Computed values

When In5PAs4 in I-4 is calculated with GFN1-xTB (tight binding), the elastic stiffness coefficient c44 is 21.32 GPa, the Poisson's ratio (Voigt–Reuss–Hill average) is 0.369, the Vickers hardness predicted by an empirical model is 2.394 GPa, the isotropic aggregate VP is 3.760 km/s, the polycrystalline transverse sound velocity is 1.711 km/s and the Debye temperature (elastic) is 189.7 K.